crystal	space group	method	remark	result
CdAlSbSe	R3m, rhombohedral	HSE06	-	computed band gap 1.3 eV
W2Si3C5	R3m	PBEsol	-	elastic constant C33 509.6 GPa; elastic constant C44 63.01 GPa; Poisson's ratio (Hill average) 0.306; longitudinal speed of sound in a polycrystal 7.078 km/s; transverse speed of sound in a polycrystal 3.740 km/s; elastic Debye temperature 556.0 K
Zn2CdSe2Te	Cmc2_1, orthorhombic	DSH	-	computed band gap 2.4 eV
Sr3Bi2O4Te2	R-3m, rhombohedral	rVV10	without LO-TO splitting	highest zone-center phonon frequency 386 cm⁻¹
MgZn5SSe5	Cm	r²SCANh	-	computed smallest direct gap 2.368 eV
FeCo4Mn	P3m1	PBEsol	-	net magnetic moment 0.9 μB per atom
YPt2Au3	Imm2	LDA	-	density of states within about 0.2 eV of the Fermi level 0.281 states/eV per atom
Y2GeSe	R-3m	r2SCAN	-	lattice constant a 4.131 Å; lattice constant c 20.39 Å; density 5.444 g/cm³; mean distance to the nearest neighbour 2.900 Å; mean distance from Se to its 6 nearest neighbours 2.989 Å